DFT results

With r2SCAN, we obtain for an N dangling bond (backed by two Ga and one Al) with Se in place of the N near the interface of Al2O3 on Al0.25Ga0.75N(0001) (1.3 Å into the Al0.25Ga0.75N from interface 2, the N face, (000-1), of Al0.25Ga0.75N against Al2O3) (remark: one site in one model; not checked against measurements) a passivation reaction energy (negative if exothermic) exchanging atoms with trigonal Se and N2 molecules (Fermi level at mid-gap of Al0.25Ga0.75N) of -0.49 eV.